Computed values

According to r²SCAN, diffusion of the pair of substitutional Cl and a vacancy on Al sites in bulk Al3Sc (remark: this method missed its lab check) has a migration energy of 1.60 eV.
At the r²SCAN level, F interstitial migration in ZrSi<sub>2</sub> (Cmcm) (at the top of the highest barrier on the 3D diffusion pathway, 2 Si and 2 Zr neighboring F) shows an energy ħω of the lower of the two F modes transverse to the diffusion path (frozen lattice) of 46 meV and a ħω of F (stiffer of two modes perpendicular to the path, fixed host) of 55 meV.
At the PBEsol on r2SCAN geometries level, amorphous MoN with one added Pd atom (seeded in the largest open-volume sites and relaxed, site-averaged) (remark: the same calculation in r2SCAN missed its lab check; a learned potential made the glass; some hops end in hardly any well; an estimate, as the glass settled further at some sites; the glass settled further at some sites; single hops understate the barrier to diffusion) shows a solution energy at the saddle point of the lowest-barrier hop, relative to bulk Pd of 2.08 eV.
At the HSE06 (relaxed in HSE06) level, molecular O<sub>2</sub> at an interstitial site in a-In-Zn-O (In:Zn atomic ratio 1:2) (mean over sites next to voids) (remark: a learned potential made the glass; not checked against measurements, and a related check on crystals missed) shows a defect correlation energy U_eff of 0.51 eV.